{"formula": "Al2ScLaO6", "sg": "P4/mmm, tetragonal", "xc": "MACE-MPA-0 (machine-learned potential)", "energy of mixing from LaAlO3 and ScAlO3 in the Pm-3m structure [meV/atom]": 15.02}